DFT results

revPBE run on InAl4Sb5(11-20) surface (R3m, #160), 4.5 Å film finished: electron affinity = 3.4 eV
DFT-LDA run on SnGeSe2 (Pmc21, #26), atomically thin sheet, 1 layer (remark: doubtful) finished: electron affinity = 4.1 eV
DFT-LDA run on Bi2Te2S (R-3m, #166), atomically thin sheet, 2 layers finished: electron affinity = 4.8 eV
DFT (PBEsol) run on alpha-PbO2-type GeO2(100) surface (Pbcn, #60), 8.7 Å film finished: electron affinity = 6.6 eV
PBE+D3 run on CsGaS2-mC16(001) surface, 5.5 Å film finished: electron affinity = 1.9 eV
PBEsol+D3(BJ) run on InSb, (110) film, about 14 Å thick finished: electron affinity = 3.7 eV
DFT (PBE) run on 2H-AlN(10-10) surface, 10.8 Å film finished: electron affinity = 3.0 eV [lab value: AlN (wurtzite, P63mc): electron affinity = 1.9 eV (298 K)]
r2SCAN meta-GGA run on CuPt-ordered InGaAs2(11-20) surface (R3m, #160), 8.3 Å film finished: electron affinity = 3.8 eV
PBE+D3(BJ) run on SnGeS2Se2 (P2/m), sheet, 1 layer finished: electron affinity = 5.5 eV
r2SCAN+D3(BJ) run on GeSSe (P3m1, #156), atomically thin sheet, 2 layers (remark: doubtful) finished: electron affinity = 6.1 eV
HSE06@PBE run on GeSi3(11-20) surface (R3m, #160), 5.9 Å film, hydrogen-capped finished: electron affinity = 3.0 eV
HSE06@PBE run on In2SeS (R3m, #160), atomically thin sheet, 4 layers (remark: doubtful) finished: electron affinity = 4.3 eV
HSE06 hybrid DFT run on MoW2SeS5, atomically thin sheet (remark: doubtful) finished: electron affinity = 3.6 eV
HSE06 hybrid DFT run on MgZnSe2(11-20) surface (R3m, #160), 12.2 Å film finished: electron affinity = 3.4 eV
PBE+D3(BJ) run on Sb2Se3 (Pnma), sheet, 1 layer finished: electron affinity = 4.4 eV [lab value: Sb2Se3 (Pnma): electron affinity = 4.15 eV]
PBE0@PBE run on In5GaTe4Se2, atomically thin sheet finished: electron affinity = 3.3 eV
r2SCAN meta-GGA run on Hf3S5Se (R3), sheet, 2 layers finished: electron affinity = 5.1 eV
DFT (PBEsol) run on InGaAlN3 (P21), (001) surface, 9.8 Å film finished: electron affinity = 4.5 eV
DFT (PBE) run on La2ScAlO6(11-20) surface (R-3, #148), 8.4 Å film finished: electron affinity = 2.2 eV
rSCAN run on Al2NP(11-20) surface (R3m, #160), 5.2 Å film finished: electron affinity = 4.4 eV
r2SCAN meta-GGA run on Na4MgTe2Cl2 (I4/mmm), (100) surface, 5.9 Å film finished: electron affinity = 2.2 eV
DFT (PBE) run on anatase HfO2(100) surface, 4.0 Å film finished: electron affinity = 2.9 eV [lab value: HfO2 (phase not stated): electron affinity = 2.7 eV]
PW91 run on SrTe, film, in (001) orientation,, about 13 Å thick finished: electron affinity = 2.1 eV
RPBE run on Cu2NI(100) surface (C2, #5), 9.3 Å film finished: electron affinity = 5.5 eV
rSCAN run on Al3PAsSb(11-20) surface (P3m1, #156), 8.2 Å film finished: electron affinity = 4.3 eV
r2SCAN+D3(BJ)-ATM run on Ag2S(100) surface (Cmcm, #63), 9.2 Å film finished: electron affinity = 3.9 eV [lab value: Ag2S (P21/c): electron affinity = 3.66 eV]
HSEsol run on Mg3ZnO4(11-20) surface (R-3m, #166), 6.0 Å film finished: electron affinity = 2.7 eV
PBEsol+D3(BJ) run on InGa4PSb4(010) surface (Cm, #8), 8.6 Å film finished: electron affinity = 3.8 eV
r2SCAN+D3(BJ) run on BiSbSeTe2, atomically thin sheet (remark: doubtful) finished: electron affinity = 4.4 eV
DFT-LDA run on wurtzite MgSe(10-10) surface, 14.6 Å film finished: electron affinity = 3.9 eV
DFT (PBEsol) run on pyrite-type CdS2 (Pa-3), (001) surface, 9.4 Å film finished: electron affinity = 4.0 eV
SCAN run on Bi2Sb2S3Te2Se (Cm), sheet, 1 layer (remark: doubtful) finished: electron affinity = 4.4 eV